DFT results

pristine am-InGaZnO4 surface, N atom (bonded to 2 C and Ti; one of 2 alike) of intact adsorbed Ti(NMe2)4, adsorption density 0.86 nm⁻² by r2SCAN+rVV10 (remark: one small patch, and a learned potential made the glass; at best metastable, as a reacted form is lower) => bond length N-C 1.45 Å, bond length N-Ti 1.93 Å, height above the adsorbate-free surface's top heavy atom 1.8 Å